## Ag2CdSiSe4 in I-42m, +1% uniaxial strain along [001]
rMS-RPBEl results
volume: 26 Å³ per atom

## Pd4InGa3Sn4 in P-43m
HSE06 results
density of electronic states g(E) within roughly 0.4 eV on either side of the Fermi level: 0.319 states/eV per atom
highest Γ-point phonon frequency of the simulation cell: 187.6 cm⁻¹
energy of mixing ΔE_mix (reference states: PdInSn and PdGaSn, both in space group F-43m): 6.821 meV per atom

## HgAu2Te2 in Pmmn, no. 59
PBEsol results
heat of formation: 0.0 eV atom⁻¹

## w-AlN, +2% uniaxial deformation along [0001], cell otherwise fixed
r2SCAN results
E(ε) − E(0): 4.793 meV per atom
uniaxial stress σ (positive in tension): 7.718 GPa

## GaNiTa in P-62m, no. 189
PBEsol results
heat of formation: -0.4 eV atom⁻¹

## AlGa5N6 in R3
HSE06 results
calculated band gap: 3.6 eV

## SnPbMg2Se4 in P2/m, no. 10
PET-MAD-S 1.6 (machine-learned potential) results
shear modulus (VRH average): 31.61 GPa
E_Hill: 79.69 GPa
ν_VRH: 0.261
polycrystalline longitudinal elastic wave velocity v_l: 4.083 km/s
shear sound speed (polycrystalline): 2.324 km/s
Θ_D (elastic): 264.8 K

## InRh2Fe in P4/mmm, no. 123, at p = 6 GPa
LDA results
density of electronic states g(E) within roughly 0.2 eV on either side of the Fermi level: 0.996 states/eV per atom
Fermi velocity averaged over the Fermi surface: 2.056 10⁵ m/s
degree of spin polarisation around E_F: -73.29 %
maximum local spin moment: 3.021 μB

## SrCaAg2P2 in P-3m1
PBEsol results
incompressibility: 67 GPa

## AlPt2ZrCa in I-4m2, no. 119
r2SCAN+SOC results
remark: doubtful: it includes the strain energy of another functional's geometry
heat of formation: -1.0 eV atom⁻¹

## Cs2Rb2Au2HCl in P2/m
PBEsol results
heat of formation: -0.6 eV atom⁻¹

## InAg5F8 in I-4, no. 82
r2SCAN results
incompressibility: 79 GPa

## LiNaSe in P4/nmm, no. 129
revPBE0 results
calculated band gap: 4.3 eV

## Cu2LaSi in R-3m, no. 166
PBEsol results
elastic constant C13: 56.10 GPa
elastic constant C33: 138.1 GPa
elastic constant C44: 32.19 GPa
ν_VRH: 0.295
polycrystalline longitudinal elastic wave velocity v_l: 4.829 km/s
shear sound speed (polycrystalline): 2.604 km/s

## CdPtSc in I4mm, no. 107, lattice parameters set to ScPtAu values
r2SCAN results
average nearest-neighbor distance: 2.777 angstrom
mean Cd-site bond distance (CN = 10): 2.895 angstrom

## Ga2AlInO6 in Cm, no. 8
HSE06 results
volume: 11 Å³ per atom